compound	space group	case	functional	electron affinity (EA) [eV]
PtHf$_{3}$S$_{8}$	-	neutral S vacancy (VS) (site 2 of 4) in a sheet, 36 atoms/cell	hybrid DFT (HSE06)	4.69
BiAgBa	P4/nmm	(100)-oriented surface, 12.4 Å thick film	DFT (r2SCAN)	3.07